First-principles data

Task: estimate the DFT-r2SCAN result for tetragonal barium magnesium disilicate (temperature: 600 K).
Answer: lattice thermal conductivity κ_L 2.1 W/(m K), monoisotopic lattice thermal conductivity 2.1 W/(m K), κ_L at 100 nm grain size 1.7 W/(m K), lattice heat diffusivity 0.87 mm²/s, volumetric specific heat at constant volume 2.43 MJ/(m³ K) and heat-capacity-weighted relative anharmonic linewidth (% of phonon frequency) 4.2

Task: estimate the HSE06+SOC result for free carriers (electrons) in zirconium monochloride (space group R3̄m, #166).
Answer: Seebeck coefficient at 600 K and a carrier concentration of 1e+18 cm⁻³ -33 uV/K, Seebeck coefficient at 600 K and a carrier concentration of 1e+19 cm⁻³ -34 uV/K, Seebeck coefficient at 600 K and a carrier concentration of 1e+20 cm⁻³ -46 uV/K and Seebeck coefficient at 600 K and a carrier concentration of 1e+21 cm⁻³ -93 uV/K

Task: estimate the PBEsol+SOC result for Y3PdPt2In3 (space group P-62m).
Answer: electrical resistivity along the a axis at 300 K 62 μΩ·cm and ρ_c(300 K) 23 μΩ·cm

Q: What does DFT-r2SCAN give for Y5Ir3 (space group P4/ncc)?
A: The F_vib(50 K) is 20 meV per atom, the F_vib(100 K) is 14 meV per atom, the F_vib(200 K) is -13 meV per atom, the F_vib(298 K) is -52 meV per atom, the F_vib(600 K) is -214 meV per atom and the F_vib(1000 K) is -489 meV per atom.